DFT results

- V₃Pd on GaP(110): DFT-r2SCAN γ_int 0.48 J m-2
- crystalline Hf₃Pd/amorphous ZrO₂ interface: DFT-r2SCAN (remark: a learned potential made the glass; this method failed its lab check) EWF 3.558 eV
- Ga₂O₃(0001) [R3̄c]/Mg₂Si(111) [Fm3̄m] stack: r²SCAN+rVV10 interfacial work of separation 1.76 J m-2, shortest interatomic distance across the interface 1.98 Å, interfacial dipole energy 0.70 eV
- Zr₂Si on Ge(111): DFT-r2SCAN γ_int 0.30 J m-2
- film of amorphous Si₀.₆Al₀.₄O₁.₈ on monolayer MoS₂: r²SCAN with hybrid band edges (remark: a learned potential made the glass; this method failed its lab check) conduction band offset (CBO, Si₀.₆Al₀.₄O₁.₈ relative to MoS₂) 2.499 eV, valence band offset (VBO, barrier for holes) 4.121 eV
- InₓAl₁₋ₓP (x = 0.25)/AlAs₁₋ₓPₓ (x = 0.375) heterojunction, strained to In₀.₂₅Al₀.₇₅P (001): HSE06 with spin–orbit coupling conduction-band edge of AlAs₀.₆₂₅P₀.₃₇₅ above that of In₀.₂₅Al₀.₇₅P 0.006 eV, valence-band edge of In₀.₂₅Al₀.₇₅P above that of AlAs₀.₆₂₅P₀.₃₇₅ -0.204 eV, computed band gap Eg of In₀.₂₅Al₀.₇₅P 2.195 eV, computed band gap Eg of AlAs₀.₆₂₅P₀.₃₇₅ 1.997 eV
- B-terminated MoB₂(0001) with an Ag(001) overlayer: r²SCAN+rVV10 interfacial work of separation 2.30 J m-2, adhesion work (no more than twice the surface energy of the metal) 2.30 J m-2, wetting angle 39 degrees, interfacial separation 2.19 Å
- monolayer h-BN on ZrSiS: r²SCAN+rVV10 with HSE06 band edges electron barrier height 3.655 eV, hole barrier height 1.966 eV
- GaP(110) [F4̄3m]/ZnS(110) [F4̄3m] stack: r²SCAN+rVV10 with HSE06 band edges valence-band edge of GaP above that of ZnS 1.13 eV, conduction-band edge of GaP above that of ZnS -0.06 eV; vs experiment: the interface of ZnS with GaP: valence band offset 0.83 eV (GaP's edge is the higher)
- Nb(100) [Im3̄m]/BiGaO₃(001) [Pcca] stack: r²SCAN+rVV10 (remark: this method failed a lab check: work of separation) interfacial work of separation 2.20 J m-2
- Pnma BaCeO3(010) on Fm-3m PbSe(100): r²SCAN+rVV10 with HSE06 band edges valence-band edge of BaCeO₃ above that of PbSe -2.17 eV
- B in place of Al or Ga at the interface of AlN on GaN(0001), 0.71×10¹⁴ per cm²: DFT-r2SCAN dopant energy at the interface relative to that in bulk GaN 0.00 eV, dopant energy at the interface relative to that in bulk AlN -0.53 eV, band offset shift (AlN − GaN) 0.03 eV
- crystalline V₃WN₄/amorphous HfO₂ interface, with 7 interfacial O atoms per nm²: DFT-r2SCAN (remark: a learned potential made the glass) vacuum work function of the electrode cleaved from the insulator 6.546 eV
- TiN(100) [Fm3̄m]/SrZrO₃(010) [Pnma] stack: r²SCAN+rVV10 shortest interatomic distance across the interface 2.11 Å, interfacial dipole energy 0.30 eV
- VPt₂ on InP(110): r²SCAN with HSE06 band edges (remark: this method failed its lab check) electron barrier height 0.40 eV, hole barrier height 0.94 eV
- Al3Sc(111) on TaN(001) (rock salt structure): r²SCAN+rVV10 interfacial separation 2.07 Å
- AlN/AlₓGa₁₋ₓN (x = 0.875) heterojunction, strained to AlN (101̄0): HSE06 with spin–orbit coupling conduction-band edge of Al₀.₈₇₅Ga₀.₁₂₅N above that of AlN -0.235 eV, computed band gap Eg of AlN 5.635 eV, computed band gap Eg of Al₀.₈₇₅Ga₀.₁₂₅N 5.297 eV
- P63/mmc Ti2AlC(0001) on Pnma SrCaGe(001): r²SCAN+rVV10 shortest interatomic distance across the interface 2.69 Å, interfacial dipole energy 2.58 eV
- YSi₂(112̄0) [P6/mmm]/CdS(101̄0) [P6₃mc] stack: r²SCAN+rVV10 shortest interatomic distance across the interface 2.53 Å, interfacial dipole energy -0.93 eV
- Sn₃Pt/amorphous HfO₂ interface: DFT-r2SCAN (remark: a learned potential made the glass) vacuum work function of the electrode cleaved from the insulator 4.233 eV, unrelaxed interfacial separation energy per unit area 0.486 J m-2
- Y₂SiO₅(111̄) [C2/c]/Mg₂Sn(111) [Fm3̄m] stack: r²SCAN+rVV10 with HSE06 band edges valence-band edge of Y₂SiO₅ above that of Mg₂Sn -5.09 eV, conduction-band edge of Y₂SiO₅ above that of Mg₂Sn 1.43 eV
- Pd₂₀Te₇(011̄2) [R3̄]/HoAs(100) [Fm3̄m] stack: r²SCAN+rVV10 interfacial work of separation 1.73 J m-2, shortest interatomic distance across the interface 2.44 Å, work function difference (Pd₂₀Te₇ minus HoAs) 0.68 eV
- crystalline Ag3Pt on amorphous ZrO2 with 4.5 O/nm² between them: DFT-r2SCAN (remark: a learned potential made the glass; this method failed its lab check) EWF 5.859 eV
- Ba₂Nb₅O₉(001) [P4/mmm]/WC(101̄0) [P6̄m2] stack: r²SCAN+rVV10 interfacial work of separation 2.88 J m-2, shortest interatomic distance across the interface 2.27 Å, work function difference (Ba₂Nb₅O₉ minus WC) -2.74 eV
- ZrB₂ on InP(100): DFT-r2SCAN γ_int 1.48 J m-2
- YSe on Si(111): r²SCAN with HSE06 band edges (remark: this method failed its lab check) electron barrier height 0.27 eV, hole barrier height 0.85 eV
- R-3m Al4C3(0001) on P63/mmc SrAgP(0001): r²SCAN+rVV10 with HSE06 band edges valence-band edge of Al₄C₃ above that of SrAgP -2.21 eV, conduction-band edge of Al₄C₃ above that of SrAgP -1.01 eV
- P63mc CuI(10-10) on P-4m2 InGaSb2(100) [zincblende (110)]: r²SCAN+rVV10 with HSE06 band edges valence-band edge of CuI above that of InGaSb₂ -0.47 eV, conduction-band edge of CuI above that of InGaSb₂ 2.02 eV
- Ba on CdS(101̄0): DFT-r2SCAN γ_int -5.06 J m-2
- In on Ga2AsSb(001): DFT-r2SCAN γ_int 0.31 J m-2
- AlCu on amorphous ZrO2: DFT-r2SCAN (remark: a learned potential made the glass) vacuum work function of the electrode cleaved from the insulator 4.220 eV, unrelaxed interfacial separation energy per unit area 1.816 J m-2
- baddeleyite-structured HfO₂(111) with a Pb(111) overlayer: r²SCAN+rVV10 with HSE06 band edges electron barrier height 1.44 eV